Simulation summary

the AlGaN2(0001)/PtSb interface was studied in r2SCAN with HSE06 band edges (remark: this method failed its lab check), where its n-type barrier height equals 1.60 eV and its p-type barrier height equals 2.58 eV.

Within r2SCAN with hybrid band edges, the amorphous Al0.9Ca0.1O1.45/4H-SiC interface (remark: a learned potential made the glass; this method failed a lab check: barrier for electrons) is found to have a conduction band offset (Al0.9Ca0.1O1.45 relative to 4H-SiC) of 0.783 eV.

Within r2SCAN+rVV10 with HSE06 band edges, R3m GeTe(11-20) on Fm-3m MgO(100) is found to have a ΔE_v (GeTe relative to MgO) of 1.71 eV and a ΔE_c (GeTe relative to MgO) of -4.28 eV.

monolayer HfS3 stacked on monolayer SnS2 was studied in r2SCAN+rVV10 with HSE06 band edges, where its ΔE_c (HfS3 relative to SnS2) equals 0.272 eV.

Within r2SCAN+rVV10, the trigonal Ag2F(01-11)/cubic BN(110) interface is found to have a minimum distance across the interface d_min of 1.44 angstrom and an interface dipole potential step ΔV of -0.10 eV.

Within r2SCAN with HSE06 band edges, the 3C-SiC(001)/ScP interface (remark: this method failed its lab check) is found to have an n-type barrier height of 0.55 eV and a p-type barrier height of 1.67 eV.

R-3m CaCN2(01-12) on Fdd2 Ag2O3(010) was studied in r2SCAN+rVV10, where its ideal work of separation equals 2.00 J/m2, its minimum distance across the interface d_min equals 2.11 angstrom and its interface dipole potential step ΔV equals -1.40 eV.

a crystalline VN gate electrode on amorphous HfO2, with 2 interfacial O atoms per nm² was studied in r²SCAN (remark: a learned potential made the glass; this method failed its lab check), where its effective workfunction Φ_eff equals 4.751 eV.

the cubic Laves phase ZrW2(111)/cubic ZrO2(111) interface was studied in r2SCAN+rVV10 (remark: this method failed a lab check: work of separation), where its ideal work of separation equals 2.32 J/m2.

Within r2SCAN+rVV10, BaO(110) covered by Cu(111) (remark: this method failed a lab check: a work of adhesion's change between two substrates) is found to have an ideal work of separation of 1.05 J/m2, a work of adhesion (capped at twice the metal surface energy) of 1.05 J/m2 and a contact angle (CA) of 116 °.

Within r2SCAN+rVV10, P63/mmc La(0001) on Fm-3m GeTe(111) (remark: this method failed a lab check: work of separation) is found to have an ideal work of separation of 2.21 J/m2.

Within r2SCAN+rVV10 with HSE06 band edges, monolayer GaTe on V(110) (remark: this method failed a lab check: a barrier's change between two contacts, against spectra) is found to have an n-type barrier height of 0.606 eV and a p-type barrier height of 1.517 eV.

Within r2SCAN with hybrid band edges, the amorphous B0.9Pr0.1O1.5/GaN interface (remark: a learned potential made the glass; this method failed a lab check: barrier for electrons; 4f levels left out) is found to have a conduction band offset (B0.9Pr0.1O1.5 relative to GaN) of 4.307 eV.

Within r²SCAN, a crystalline Pt gate electrode on amorphous HfSiO4, with 4.5 interfacial O atoms per nm² (remark: a learned potential made the glass) is found to have a workfunction of the detached gate metal of 6.220 eV and an ideal work of separation with unrelaxed surfaces of 0.922 J/m2.

Within r2SCAN+rVV10, the orthorhombic AuSn4(110)/tetragonal AlGaAs2(100) [zincblende (110)] interface is found to have a minimum distance across the interface d_min of 2.47 angstrom and an interface dipole potential step ΔV of -0.37 eV.

Within r2SCAN+rVV10 with HSE06 band edges, monoclinic As2Te3(100) on a hexagonal Nd2O3(0001) substrate (remark: 4f levels left out) is found to have a ΔE_v (As2Te3 relative to Nd2O3) of 1.89 eV and a ΔE_c (As2Te3 relative to Nd2O3) of -2.72 eV.

Within r2SCAN+rVV10, the cubic LaCd(110)/hexagonal Zr5Ge3(10-10) interface is found to have an ideal work of separation of 2.42 J/m2, a minimum distance across the interface d_min of 2.80 angstrom and a contact potential difference of -0.26 eV.

the NaCl-type ThSe(100)/D88 Ti5Si3(10-10) interface was studied in r2SCAN+rVV10, where its ideal work of separation equals 2.46 J/m2, its minimum distance across the interface d_min equals 2.48 angstrom and its contact potential difference equals -0.82 eV.

the fluorite-type NiSi2(110)/orthorhombic SiS2(010) interface was studied in r2SCAN+rVV10 (remark: this method failed a lab check: work of separation), where its ideal work of separation equals 0.25 J/m2.

the ZnO(0001)/TaPt2 interface was studied in r²SCAN, where its interfacial energy per unit area (γ_int) equals 0.13 J/m2.

GaAs on Ge(001) with Sn incorporated on Ge sites at the interface (areal density 0.78 × 10¹⁴ cm⁻²) was studied in r²SCAN, where its interface segregation energy E_seg with respect to bulk Ge equals -0.20 eV and its band offset shift (GaAs − Ge) equals -0.01 eV.

Pd(111) on SnO2-ended BaSnO3(001) (cubic perovskite structure) was studied in r2SCAN+rVV10, where its film–substrate separation equals 2.19 angstrom.

I-42d AgAlS2(110) on I-42d MgSiAs2(110) was studied in r2SCAN+rVV10 with HSE06 band edges (remark: not checked against measurements), where its ΔE_v (AgAlS2 relative to MgSiAs2) equals -1.23 eV and its ΔE_c (AgAlS2 relative to MgSiAs2) equals 0.20 eV.

Within r2SCAN+rVV10, the hexagonal Pm(0001)/orthorhombic Ca3GeO(121) interface (remark: this method failed a lab check: work of separation) is found to have an ideal work of separation of 1.04 J/m2.

a Sc(10-10) contact to monolayer MoSSe (Se side down) was studied in r2SCAN+rVV10 (remark: the sheet didn't stay whole), where its work of separation without relaxation equals 4.053 J/m2, its vertical separation d_z at the interface equals 1.77 angstrom, its WF of the contact equals 3.669 eV and its change in E_vac after adding the 2D layer equals 1.752 eV.

Within r2SCAN+rVV10 with HSE06 band edges, monolayer GaSe stacked on monolayer WSeTe is found to have a ΔE_c (GaSe relative to WSeTe) of -0.141 eV.

Within r²SCAN, the 3C-SiC(001)/Ca5Au2 interface is found to have an interfacial energy per unit area (γ_int) of 1.54 J/m2.

B substituting for Ge or Si at the CoSi2(001)/Si0.5Ge0.5(001) interface (areal density 1.62 × 10¹⁴ cm⁻²) was studied in r²SCAN (remark: another sort of site lies lower; the contact is strongly strained; an idealized interface; this method failed its lab check), where its ΔE vs. main interface site (Si site, CoSi2 atomic layer 1) equals 0.00 eV, its ΔE (substituting for Si in CoSi2 atomic layer 2, relative to the main interface site) equals 0.63 eV, its ΔE (substituting for Co in bulk CoSi2, relative to the main interface site) equals 0.38 eV and its ΔE (substituting for Si in bulk CoSi2, relative to the main interface site) equals 1.85 eV.

the hexagonal SrAg5(11-21)/rhombohedral Al2O3(01-12) interface was studied in r2SCAN+rVV10, where its minimum distance across the interface d_min equals 2.42 angstrom and its interface dipole potential step ΔV equals -0.09 eV.

orthorhombic SrBi2Ta2O9(110) on a hexagonal WS2(0001) substrate was studied in r2SCAN+rVV10 with HSE06 band edges, where its ΔE_v (SrBi2Ta2O9 relative to WS2) equals -1.68 eV and its ΔE_c (SrBi2Ta2O9 relative to WS2) equals 0.55 eV.

Within r²SCAN, a Co3Ru gate electrode on amorphous HfO2 (remark: a learned potential made the glass) is found to have a workfunction of the detached gate metal of 4.329 eV and an ideal work of separation with unrelaxed surfaces of 2.155 J/m2.

the orthorhombic BaAg2(112)/cubic HfO2(111) interface was studied in r2SCAN+rVV10, where its minimum distance across the interface d_min equals 2.48 angstrom and its interface dipole potential step ΔV equals -0.45 eV.